formula  space group  system  functional  remark  surface energy [J/m²]
Ti2AlO5  Cmcm  (001) surface, 9.7 Å film  SevenNet-0 (machine-learned potential)  -  0.86
(100) ordered Sn0.5Ge0.5O2 surface  Pmmm, #47  thickness t = 7.6 Å  HISS  doubtful: it includes the strain energy of another functional's geometry  2.05